Calculated properties

compound	space group	case	functional	remark	specific surface energy [J/m^2]
InAl2N2P	P3m1	(11-20) surface plane, 3.5 Å thick layer	AM05	doubtful: it includes the strain energy of another functional's geometry	0.78
TeSe	C2	(100) surface plane, 22.3 Å thick layer	DFT (PBE)	doubtful: it includes the strain energy of another functional's geometry	0.57